Calculations on CaSO4 (calcium sulphate) [R3m] with HSE06 yield a computed lowest direct bandgap of 8.19 eV.